Simulation summary

Compound  Symmetry  Functional  Result
Ca2ScAu4Ga3  P-4m2  r2SCAN  DOS at EF with SOC 0.51 per eV per atom
KInAl2Cl8  R-3  HSE06  computed electronic band gap 5.17 eV
C10H14MnO12  C2/c  r²SCAN+U+rVV10  saturation magnetisation μ_0M_s 0.17 T
Bi(SO4)F  C2/m  r2SCAN  stiffness coefficient c46 -3.1 GPa
SrMnF5  C2/c  r²SCAN with spin–orbit coupling  magnetic anisotropy energy density 0.65 MJ/m³; magnetocrystalline anisotropy energy 0.46 meV per magnetic atom
ZrNiIr2  P4/mmm  r2SCAN  absolute value of eQV_zz/h at the nickel nucleus 6.13 MHz; highest nuclear quadrupole resonance frequency of nickel 3.07 MHz
Sc2PdGa2  C2/m  r2SCAN  absorption cross section per particle volume (C_abs/V) for a small sphere immersed in water, 400 to 700 nm 22 μm²/μm³; absorption cross section per particle volume (C_abs/V) for a small sphere immersed in water, 700 to 1350 nm 5.8 μm²/μm³
ScMn2Pd9  P4/mmm  r2SCAN  density of states at the Fermi level 0.71 per eV per atom